periodic (001) heterostructure of alternating SrTiO₃ and SrZrO₃ perovskite layers, 2 then 2 cation planes, unstressed, s.g. Pmc2₁, a ≤ b in pseudocubic axes | DFT (PBEsol) (remark: not checked against measurements) | lattice parameter along the a axis 4.016 Å | cell length b 4.016 Å | unit-cell dimension c 3.974 Å | V/Z 64.09 Å³ | mean metal–anion–metal bridging angle between octahedra 160.2 degrees | maximum deviation from 90° of the angles between lattice vectors 0.3 degrees
Al₀.₆₇Sc₀.₃₃N in the flat-layer P6_3/mmc-type hexagonal structure (planarity imposed), 16.7% of cation sites occupied by Y, Al₂₄Sc₁₆Y₈N₄₈ SQS supercell, one configuration, coherent with wurtzite (0001) at -1% biaxial strain | DFT (r2SCAN) (remark: not checked against measurements) | cell parameter a 3.370 Å | cell length c 4.715 Å